Computed values

1. Co2IrCu3Al3 (Fmm2): MS1 (remark: doubtful: it includes the strain energy of another functional's geometry) ΔH_mix relative to CoCuAl (I4mm) and IrCuAl (I4mm) -6.693 meV atom⁻¹